Computed values

an O vacancy near the amorphous SiO₂/β-Ga₂O₃(010) interface (at a depth of 0.4 Å in amorphous SiO₂ from interface 1, with 2 Ga and 1 Si nearest neighbors) was studied in r2SCAN (remark: one site in one model; not converged with the cell's size; the same calculation in HSE06 missed its lab check), where its Fermi-level position of the +2/0 charge-state crossover above the β-Ga₂O₃ VBM equals 2.17 eV.